Computed values

Mg3P2(110) grown on ZnGa2O4(110); r²SCAN+rVV10 with HSE06 band edges; valence offset (film less substrate): 2.39 eV; conduction offset (film less substrate): 0.199 eV
Al(111) grown on CdP2(110), fit 3; r²SCAN+rVV10; shortest distance across: 2.46 Å; interface dipole: 0.196 eV
NiSi2/CdSe(000-1) contact; r²SCAN with HSE06 band edges (remark: this method failed a lab check: a barrier's change between two contacts on one III–V crystal; this method failed a lab check: a barrier's change between two nitrides or other such compounds on Si or Ge); electron barrier: 0.603 eV; hole barrier: 0.812 eV
La2TiO5(010) grown on NaHoS2(10-14); r²SCAN+rVV10 with HSE06 band edges (remark: 4f levels left out); valence offset (film less substrate): -1.92 eV; conduction offset (film less substrate): 0.0662 eV
ilmenite-type CaSnO3(10-14) grown on K3OI(100); r²SCAN+rVV10 with HSE06 band edges; valence offset (film less substrate): -1.81 eV; conduction offset (film less substrate): 0.641 eV
AlInP2(100) [zincblende (110)] grown on TaBO4(100); r²SCAN+rVV10; work of separation: 1.60 J/m²; shortest distance across: 1.80 Å; interface dipole: 0.197 eV
P-43m Cu3VS4(110) on F-43m InSb(110); r²SCAN+rVV10 with HSE06 band edges; valence offset (film less substrate): -0.968 eV; conduction offset (film less substrate): 0.817 eV
junction between GaAs0.5P0.5 and GaAs, coherently strained to (001)-oriented GaAs0.5P0.5; HSE06 with spin–orbit coupling; electron barrier from the first layer into the second: -0.273 eV; hole barrier from the first layer into the second: -0.324 eV; theoretical first layer's gap: 2.00 eV; theoretical second layer's gap: 1.41 eV